At the LDA level, F2 K4 Se2 Sr1 [P4/mmm] (-1.2% uniaxial strain along [001]) shows a volume of 31.9 Å³/atom. According to r²SCAN, Cd3 Se2 Te1 [P3m1] (+3% biaxial strain in the (0001) plane) has a volume of 32.0 Å³/atom. At the PBE level, Al1 As1 Ga1 Sb1 [P3m1] (-0.8% uniaxial strain along [0001]) shows a volume of 26.5 Å³/atom. At the PBE level, C7 Hf1 Ti6 [R-3m] (-1.5% biaxial strain in the (0001) plane) shows a volume of 10.3 Å³/atom. At the PET-MAD-S 1.6 (machine-learned potential) level, Al1 Nb2 Ta1 W4 [P4/mmm] (+3.6% biaxial strain in the (110) plane) shows a volume of 17.1 Å³/atom. At the LDA level, I3 In1 Tl2 [Cmmm] (at 4.5 GPa) shows a volume of 29.5 Å³/atom. At the PET-MAD-S 1.6 (machine-learned potential) level, Al1 La3 P1 [Pm-3m] shows a volume of 34.1 Å³/atom. According to PET-OMat-S (machine-learned potential), Ag1 Al1 Cu5 Sn1 [R3m] has a volume of 14.5 Å³/atom. At the PBE level, Cr1 N2 Ta1 [P4/mmm] (spins alternating (001) planes) shows a volume of 10.0 Å³/atom. According to PBE, O4 Ti1 Zr1 [P-4m2] has a volume of 10.8 Å³/atom. According to rVV10, B3 P4 Sc1 [Amm2] has a volume of 17.6 Å³/atom. At the PBE+D3(BJ) level, AsSbSe3 [Pnma] shows a volume of 24.9 Å³/atom.